Calculated properties

[r2SCAN with half a core hole] amorphous InGaZnO4, O atom (neighbours Ga at 1.91 Å (which has 5 O), In at 2.11 Å (5 O), In at 2.15 Å (6 O); 2.41 Å from the defect) at an O vacancy (charge 0; the missing O was bonded to 1 In and 3 Ga; nearest metals Ga at 1.8 Å, Ga at 2.3 Å, Ga at 2.3 Å, In at 2.4 Å and Ga at 3.6 Å) (remark: such values missed their lab check; a learned potential made the glass; it may ionize in a larger cell): shift of the onset of the O K-edge absorption (relative to the same atom without the defect) = -0.46 eV, shift of the centroid of the O K-edge absorption (relative to the same atom without the defect) = -0.17 eV